Calculated properties

cubic BN (F-43m) with Mg at 3.12% of the B positions and a dopant density of 2.7 × 10²¹ /cm³, periodically doped with neutral impurities, r2SCAN cell parameters from before doping, excluding SOC by DFT-r2SCAN (remark: not checked against measurements; its carriers are neither clearly free nor bound; the valence band edge is ill-defined) -> energy of the lowest minority-spin VBM-derived level relative to the undoped VBM -0.642 eV, spectral weight of the lowest sublevel of the split VB edge for minority spin 28 %, ΔE_VBM (doped − undoped, 2nd-lowest sublevel, minority spin) 0.344 eV, minority-spin spectral weight of the second-lowest VBM sublevel 69 %
the reaction CCHCHCHCC* → CCHCHCHC* + C* on Al/Ru-terminated RuAl(110) by optB88-vdW//rev-vdW-DF2 (remark: the same calculation in rev-vdW-DF2 missed its lab check) -> ETS − EIS, with the adsorbed reactant as initial state 1.26 eV
4H-silicon carbide, C-on-Si antisite neighboring a substitutional F impurity at the C site, on the hexagonal site of Si and the quasi-cubic site of C, magnetic moment 0 μB at charge +3 and 1 μB at charge +2, metastable configuration at charge +3 by HISS (remark: such values missed their lab check) -> 0 K emission peak width (FWHM) for capture of a CBM electron by the +3 charge state 0.44 eV, spectral width of the emission at T = 0 K (h⁺ capture, initial q = +2) 0.46 eV
a-In2O3, O atom (bonded to 3 In; 3.56 Å from the defect) at interstitial H (charge -1; as H on metal; nearest metals In at 1.9 Å, In at 2.7 Å, In at 2.9 Å, In at 3.1 Å and In at 3.2 Å) by LAK on r2SCAN geometries (remark: such values missed their lab check; a learned potential made the glass; usually not the lowest form at this charge; the sign means little, as η is near 1) -> ¹⁷O QCC (C_Q) -3.21 MHz
decomposition of *Rh(CH2CHCH2)(CO)2 to *Rh(CH2CHCH2)(CO) and *CO on CH2CHCH2-modified Rh(111) (CH2CHCH2 coverage 2.0 nm⁻²), cell cross-section 1.01 nm^2 by rev-vdW-DF2 (remark: this method missed its lab check on clean surfaces' barriers; no saddle, as the path falls straight to the products; the top lies below the separated reactants or products) -> maximum energy along the proposed reaction path, relative to the adsorbed reactant -0.09 eV, energy of the highest point on the proposed path relative to the gas-phase reactant -3.30 eV
H elimination from AlH3(N(CH3)3)* on Mo(110) precovered by 8.0 Cl/nm², yielding AlH2(N(CH3)3)* + H*, cell cross-section 1.12 nm^2 by optB88-vdW//rev-vdW-DF2 (remark: the same calculation in rev-vdW-DF2 missed its lab check on clean surfaces' barriers; the layer rearranges into a higher form than its reference, and a lower one may exist; it may split as it lands; the barrier may be too high, as the path starts above the reactants' lowest state; the saddle has no imaginary mode on a rigid slab) -> ETS − EIS, with the adsorbed reactant as initial state 0.50 eV
V_N+F near the h-BN/1L-WSe2 interface, 1.9 Å into the h-BN from interface 1 by HSE06+D3(BJ) (remark: one site in one model) -> net spin magnetic moment in charge state +2 0.00 μB, closest-neighbor bond length of the F atom, to B, charge state +2 1.502 Å, q_IAO(F), charge state +2 -0.16 e
NiSi2 in Fm-3m, Cd migration by the vacancy mechanism, on Si's site, paired with a vacancy of Si by DFT-r2SCAN -> Bader charge of Cd in the lowest-energy configuration 0.28 e, μ(Cd) in the lowest-energy state 0 μB, ΔV_rel (ground state) -2.8 Å3, closest Cd-Ni contact in the lowest-energy structure 2.50 Å, closest Cd-Si contact in the lowest-energy structure 2.71 Å
bare amorphous Al2O3 substrate, surface Al atom (bonded to 5 O; 2.4 Å below the adsorbate-free surface's top heavy atom) beside reacted BCl3 (split into BCl2 (on Al and O) and Cl (on Al)), surface coverage 0.90 nm⁻² by PBEsol ΔSCF on r2SCAN+rVV10 geometries (remark: its lab check passed, but had no case like this; one small patch, and a learned potential made the glass; other products may be lower) -> Al 2p3/2 binding energy shift relative to the substrate peak 0.06 eV
wurtzite GaN in P63mc, Mn on Ga's site next to interstitial H, charge 0, spin 5/2, about C3v symmetry, nucleus: Ga with 4 N at 1.94 to 1.99 Å, 4.46 Å from the atom with the most spin by DFT-HSE06 (remark: the isotropic part lacks core polarization) -> ⁶⁹Ga A-tensor eigenvalue of least magnitude 15.3 MHz, gallium-69 hyperfine parameter along the principal axis of second-strongest coupling 15.3 MHz, largest-magnitude principal value of the ⁶⁹Ga hyperfine tensor 18.9 MHz
reaction Hf(CH3O)(MeCp)2* → Hf(MeCp)2* + CH3O* on Hf/N-terminated HfN(100) by harmonic transition-state theory on optB88-vdW//rev-vdW-DF2 (remark: the same calculation in rev-vdW-DF2 missed its lab check on barriers) -> log10 of the forward rate constant in s⁻¹ at 200 °C 2.8, log10 of the forward rate constant in s⁻¹ at 300 °C 4.6, log10 of the forward rate constant in s⁻¹ at 400 °C 6.0, log10 of the site-normalized backward rate constant in s⁻¹ at unit coverages, 300 °C 5.1
bare AlN(10-10), etch step *AlCl + HCl(g) → *AlCl-Cl + H (on 1 N), where Cl is shared with Al (HCl splitting its H-Cl bond; once the site has reacted with 1 HCl), 0.93 nm² cell by rev-vdW-DF2//r2SCAN+rVV10 (remark: not checked against measurements; a barrierless path may exist; a higher saddle may lie on the way; other bonds change too; the molecule first splits at other atoms; the product isn't quite the equation's; the saddle covers only a later part of the step; the saddle covers only part of the step) -> reverse barrier 0.03 eV
Ge(111) capped by a monolayer of H, one on each topmost Ge, etch step (*Ge)GeF3 + F(g) → *Ge• + GeF4(g) (F• breaking the last Ge-Ge back bond), 1.25 nm^2 surface supercell by r2SCAN+rVV10 (remark: not checked against measurements) -> E_rxn at the best site found, isolated reactants to isolated products -2.36 eV
cubic diamond (carbon), substitutional Ge dopant neighboring the C self-interstitial, charge -2, Cs symmetry, local vibrational mode: the 2nd highest of 5 found about its light atoms by HSE06 at r2SCAN's lattice (remark: the defect has a further local mode, which wasn't calculated) -> harmonic vibrational frequency 1660 cm-1
amorphous indium gallium oxide with an atomic In:Ga ratio of 2:1, O atom (bonded to 1 In and 2 Ga; to 2 In and 2 Ga without the defect; 2.91 Å from the defect) at an O vacancy (charge 0; the missing O was bonded to 2 In and 2 Ga; nearest metals In at 1.8 Å, Ga at 1.8 Å, In at 2.1 Å, Ga at 2.3 Å and Ga at 3.7 Å) by DFT-r2SCAN (remark: such values missed their lab check; a learned potential made the glass) -> ¹⁷O QCC (C_Q) -3.63 MHz, electric field gradient asymmetry parameter 0.73
substitution of C2H4NO2⁻ for H2O in aqueous [Mn(H2O)6]³⁺ to form [Mn(C2H5NO2)(OH)(H2O)4]²⁺, ligand, in any protonation state: glycinate by PBE0-D3(BJ)/SMD//B3LYP-D4 with no outer waters (remark: the same calculation in ωB97M-V/SMD missed its lab check; the method's mean absolute error on like measurements is 10.0 log units) -> log10 of the association constant at 25 °C 31.2
amorphous In-Ga-Zn oxide (In:Ga:Zn = 1:3:6), Ga atom (with a share of the trapped electrons; neighbours O at 1.86, 1.88 and 1.90 Å; nearest metal Zn at 2.45 Å; 1.64 Å from the defect) at an O vacancy (charge 0; the missing O was bonded to 1 Ga and 3 Zn; nearest metals Zn at 1.5 Å, Ga at 1.6 Å, Zn at 2.0 Å, Zn at 2.7 Å and Zn at 3.5 Å) by r2SCAN ΔSCF (remark: not checked against measurements; a learned potential made the glass) -> core-electron binding energy shift ΔCEBE of Ga 2p from the Ga mean in the defect-free film -0.58 eV
equiatomic iron-cobalt in Pm-3m, No. 221, under [111] uniaxial tensile stress by DFT-PBEsol (remark: past the first instability in PBEsol) -> effective elastic modulus of the slowest sound wave at tensile strain ε = 20% 10.3 GPa
the aqueous cleavage of the Si-N bond of Si(NH2)3-NH2 (a cluster model of silicon nitride) by H3PO4, 4 further explicit waters, etchant at 1 mol/L, a second alternative to the lowest path found, associative path by r2SCAN-D4/SMD//B3LYP-D4 (remark: this method missed its lab check; ωB97M-V's Si-N barriers are far below those from measured etch rates) -> ΔG‡ at 25 °C (maximum rise in G from the reactants or any prior minimum) 50.5 kJ/mol
the aqueous cleavage of the Si-N bond of Si(OH)3-N(SiH3)2 (a cluster model of silicon nitride) by H3PO4 with H3O⁺, 3 further explicit waters, etchant at 1 mol/L, its parts already together, associative path by LC-ωPBE-D3(BJ)/SMD//B3LYP-D4 (remark: this method missed its lab check; the change with temperature is unreliable; ωB97M-V's Si-N barriers are far below those from measured etch rates) -> log10(k_Eyring/s⁻¹) per bond at 80 °C with 1 mol/L pre-associated etchant 2.0, log10(k_Eyring/s⁻¹) per bond at 160 °C with 1 mol/L pre-associated etchant 2.0
the gas-phase abstraction Ru(CH2CHCHCH2)(PhEt) + O → Ru(cyclo[C(CH2CH2)CHCHCHCHCH])(CH2CHCHCH2) + OH, PhEt: ethylbenzene by ωB97X-D3(BJ) (ωB97X-V for some structures) -> entropy of activation along the spin-triplet route from free reactants at 298 K (1 bar standard state) -117.7 J/(mol K), ZPE term in the triplet-channel enthalpy barrier referenced to infinitely separated reactants -16.6 kJ/mol
amorphous phase of In-Ga-Zn-O with 10:1:1 cation stoichiometry, O atom (neighbours In at 2.08 Å (which has 3 O), In at 2.12 Å (5 O), In at 2.26 Å (5 O), In at 2.52 Å (6 O); 2.87 Å from the defect) at an O vacancy (charge 0; the missing O was bonded to 4 In; nearest metals In at 1.4 Å, In at 2.1 Å, In at 2.2 Å, In at 2.5 Å and In at 3.8 Å) by HSE06 on r2SCAN geometries (remark: such values missed their lab check; a learned potential made the glass; it may ionize in a larger cell; the sign means little, as η is near 1) -> ¹⁷O QCC (C_Q) 2.95 MHz, electric field gradient asymmetry parameter 0.89
Ti–O bond cleavage by HF in the titanium silicate cluster model Ti(OH)3-OSi(OH)3 in aqueous solution, 3 additional explicit H₂O, etchant at 1 mol L⁻¹, path starting with binding of the new group at the metal center by ωB97M-V/C-PCM//B3LYP-D4 (remark: this method missed its lab check; the metal has fewer neighbors than in many solids, so may react far more easily than its film; the metal may hold too few waters; ωB97M-V's barriers on metals are below measured ones; forms with a further bridge, which can be much lower, were left out) -> ΔG‡ at 25 °C (maximum rise in G from the reactants or any prior minimum) 56.7 kJ/mol, log10 of the Eyring rate constant per bond (s⁻¹) at 25 °C and 1 M etchant 2.9
an O vacancy with 2 Al in place of 2 Hf beside it near the interface of amorphous HfO2 on amorphous SiO2, 1.2 Å into the amorphous HfO2 from interface 1 by HISS (remark: one site in one model; a nearby site is lower; a lower state of another sort isn't counted; a lower structure may be missing; includes a wider rearrangement of the stack; a hybrid's energy for a metal is a doubtful reference; not checked against measurements) -> passivation reaction energy (negative if exothermic) exchanging atoms with fcc Al and hcp Hf (Fermi level at mid-gap of amorphous HfO2) 2.48 eV